Simulation summary

1. Sr2Pd4As3(100) surface (#119), d_slab = 4.3 Å: r2SCAN+D3(BJ)-ATM surface energy γ 1.24 J/m²
2. nickel diselenide(001) surface (#141), d_slab = 9.7 Å: HISS (remark: doubtful: it includes the strain energy of another functional's geometry) surface energy γ 0.36 J/m²
3. TiNb2Mo(110) surface (#216), d_slab = 6.8 Å: mBEEF (remark: doubtful: it includes the strain energy of another functional's geometry) surface energy γ 2.18 J/m²
4. KTl2Br3(010) surface (#71), d_slab = 6.5 Å: HSE surface energy γ 0.07 J/m²
5. IrRhZn4Si2(11-20) surface (#187), d_slab = 8.1 Å: r²SCAN (remark: doubtful: the cells may differ in a second way, such as a distortion that only some of them made, so their differences needn't come from the stated change) surface energy γ 1.52 J/m²
6. HfCrAl4(001) surface (#51), d_slab = 13.1 Å: r²SCAN surface energy γ 1.06 J/m²
7. Ba2O(100) surface (#129), d_slab = 7.6 Å: GGA-PBEsol surface energy γ 0.32 J/m²
8. ZrTa2Ir2Ga2 (R-3m), (10-11) surface, 11.1 Å film: HSE (remark: doubtful: it includes the strain energy of another functional's geometry) surface energy γ 2.45 J/m²
9. AuSn5Sb4(100) surface (#139), d_slab = 4.2 Å: optB88-vdW (remark: doubtful: it includes the strain energy of another functional's geometry) surface energy γ 0.32 J/m²
10. Cd3Se2Te (Imm2), (010) surface, 13.2 Å film: GGA-PBEsol surface energy γ 0.34 J/m²
11. MgZnSSe (P63mc), (10-10) surface, 10.4 Å film: r²SCAN surface energy γ 0.60 J/m²
12. HfZrAg (P4/mmm), (110) surface, 9.0 Å film: GGA-PBEsol surface energy γ 1.97 J/m²
13. AgSn4Se5(100) surface (#87), d_slab = 9.2 Å: MACE-MPA-0 (machine-learned potential) surface energy γ 0.18 J/m²
14. NbIr8(110) surface (#139), d_slab = 11.6 Å: HSE (remark: doubtful: it includes the strain energy of another functional's geometry) surface energy γ 3.17 J/m²
15. MgPd5Ag4(110) surface (#123), d_slab = 6.7 Å: GGA-PBEsol (remark: doubtful: the cells may differ in a second way, such as a distortion that only some of them made, so their differences needn't come from the stated change) surface energy γ 1.37 J/m²
16. CsCl-type caesium hydride(110) surface, d_slab = 7.9 Å: GGA-PBEsol surface energy γ 0.19 J/m²
17. Pt3Si(001) surface (#62), d_slab = 11.0 Å: PET-OMAD-S (machine-learned potential) surface energy γ 1.93 J/m²
18. eta-TiNi3(0001) surface (#194), d_slab = 6.2 Å: DFT-LDA (remark: doubtful: it includes the strain energy of another functional's geometry) surface energy γ 2.72 J/m²
19. BaCa2Sn(001) surface (#63), d_slab = 9.0 Å: r2SCAN+SOC surface energy γ 0.62 J/m²
20. pyrite-type rhodium(IV) oxide(111) surface, d_slab = 8.3 Å: r2SCAN+D3(BJ)-ATM surface energy γ 1.75 J/m²
21. HgZn4SeTe4(010) surface (#8), d_slab = 4.3 Å: r²SCAN surface energy γ 0.22 J/m²
22. Co2AgCu (I4/mmm), (100) surface, 7.1 Å film: EAM (force field) surface energy γ 1.49 J/m²
23. TaRhAl2(110) surface (#123), d_slab = 16.5 Å: SOGGA (remark: doubtful: it includes the strain energy of another functional's geometry) surface energy γ 2.37 J/m²
24. MgCd5Te6 (Cm), (010) surface, 13.7 Å film: GGA-PBEsol surface energy γ 0.27 J/m²